First-principles data

potassium hexafluorotitanate(IV) [No. 164], (10-10) face, 9.9 Å thin film
functional: GGA-PBEsol
computed direct band gap: 5.007 eV